Calculations on a (101)-oriented CdFrP surface [P4/nmm] (d_slab = 8.0 Å) with r²SCAN+rVV10 yield a CBM depth below vacuum of 3.07 eV.
Calculations on a (110)-oriented CaLi2Br4 surface [C2/m] (d_slab = 8.1 Å) with TASK yield a CBM depth below vacuum of 0.84 eV.
With LDA, we obtain for a (100)-oriented In2PSb surface [C2] (d_slab = 10.9 Å) a CBM depth below vacuum of 4.30 eV.
Calculations on a (110)-oriented orthorhombic VBaS3 surface (d_slab = 23.0 Å) with HSE06 (remark: doubtful) yield a CBM depth below vacuum of 3.91 eV.
With HSE06, we obtain for a (100)-oriented CaRbSb surface [P4/nmm] (d_slab = 10.7 Å) a CBM depth below vacuum of 2.03 eV.
Calculations on a (110)-oriented GaInAsSb surface [P2221] (d_slab = 8.6 Å) with r2SCAN yield a CBM depth below vacuum of 3.76 eV.
Calculations on a (110)-oriented MnGe4Se5 surface [I4] (d_slab = 12.3 Å) with r2SCAN yield a CBM depth below vacuum of 3.74 eV.
With LDA, we obtain for the (11-20) surface of Li6NCl3 [P-3m1] (7.2 Å film) a CBM depth below vacuum of 2.16 eV.
With PBEsol, we obtain for a (11-20) film of ZnHgS2 (thickness t ≈ 8 Å (ordered-cell indices), Te substitution at the outermost S sites) a CBM depth below vacuum of 3.98 eV.
Calculations on the (010) surface of MgCd3S3Se [Cm] (6.2 Å film) with r2SCAN yield a CBM depth below vacuum of 3.72 eV.
Calculations on a (001)-oriented Y2Te3 surface [Fddd] (d_slab = 6.4 Å) with r2SCAN yield a CBM depth below vacuum of 3.54 eV.
Calculations on a (100)-oriented CuLi5O4 surface [P-1] (d_slab = 9.9 Å) with PBEsol yield a CBM depth below vacuum of 3.20 eV.
Calculations on a (100)-oriented TiHfS4 surface [P21] (d_slab = 5.8 Å) with HSE06 yield a CBM depth below vacuum of 5.14 eV.
With HISS, we obtain for a (001)-oriented HgMgO2 surface [C2/c] (d_slab = 5.3 Å) a CBM depth below vacuum of 2.40 eV.
With PBEsol, we obtain for the (100) surface of SrNbNO2 [I4cm] (8.3 Å film) a CBM depth below vacuum of 3.14 eV.
Calculations on the (100) surface of Na2CdTiO4 [I-4] (10.2 Å film) with PBEsol yield a CBM depth below vacuum of 3.61 eV.
Calculations on a (010)-oriented AgScTe2O8 surface [Cmmm] (d_slab = 7.1 Å) with mBEEF yield a CBM depth below vacuum of 6.03 eV.
Calculations on a (100)-oriented AlSb surface [P42/mnm] (d_slab = 15.0 Å) with optPBE-vdW yield a CBM depth below vacuum of 4.83 eV. In the lab, AlSb (cubic, F-43m) shows an electron affinity of 3.6 eV.
With HISS+SOC, we obtain for a (110)-oriented Sn2Pb2S3Se surface [P4mm] (d_slab = 8.8 Å) a CBM depth below vacuum of 3.62 eV.
With HSE06, we obtain for a (110)-oriented CdCN2 surface [I-42d] (d_slab = 10.3 Å) a CBM depth below vacuum of 3.20 eV.
Calculations on the (100) surface of CsMgBi [P4/nmm] (7.5 Å film) with BLYP+D3(BJ) yield a CBM depth below vacuum of 2.09 eV.
Calculations on a (001)-oriented trirutile Bi2MgO6 surface (d_slab = 4.9 Å) with PBEsol+D3(BJ) yield a CBM depth below vacuum of 6.36 eV.
With LDA, we obtain for a sheet of MnGeCl4 [C2/m] (1L nanosheet) a CBM depth below vacuum of 4.78 eV.
Calculations on the (010) surface plane of roterbärite (BiPdCuSe3) (d_slab = 7.9 Å) with r2SCAN yield a CBM depth below vacuum of 5.03 eV.
Calculations on the (100) surface of Cu2SnTe3 [Imm2] (4.3 Å film) with r2SCAN yield a CBM depth below vacuum of 4.20 eV.
With BLYP, we obtain for a (010)-oriented CuYCaTe3 surface [P21/m] (d_slab = 6.3 Å) a CBM depth below vacuum of 3.44 eV.
With r2SCAN, we obtain for a (110)-oriented CaC4O4 surface [I41/amd] (d_slab = 7.3 Å) a CBM depth below vacuum of 3.43 eV.
With HSE12s, we obtain for a (100)-oriented TlSbF6 surface [C2/m] (d_slab = 3.8 Å) a CBM depth below vacuum of 3.47 eV.
Calculations on a (010) film of InCaBr3 (with a thickness of about 14 Å) with TASK yield a CBM depth below vacuum of 1.89 eV.
Calculations on a (010)-oriented Bi2O3 surface [Pbcn] (d_slab = 5.2 Å) with r2SCAN yield a CBM depth below vacuum of 1.86 eV.
With PBEsol, we obtain for a (010)-oriented HgTi2Br4 surface [C2/m] (d_slab = 5.2 Å) a CBM depth below vacuum of 3.74 eV.
With v2-sregTM, we obtain for the (11-20) surface of Ga3NPSb [P3m1] (5.6 Å film) a CBM depth below vacuum of 4.43 eV.